Calculated properties

Within DFT (r2SCAN), Ca₂HfTiO₆ in #124 is found to have a volume of 12 Å³/atom. Ti₃Pd₅ in #123 (pressurized to 15 GPa) was studied in hybrid DFT (HSE06), where its volume equals 14 Å³/atom. Within SOGGA, AgSbH6 in P4/mmm (P4/mmm order with 33% unlike pairs) is found to have a volume of 13 Å³/atom. Yb₃InC in #221 (-1.5% uniaxial strain parallel to [111]) was studied in CHGNet 0.3.0 (machine-learned potential), where its volume equals 25 Å³/atom.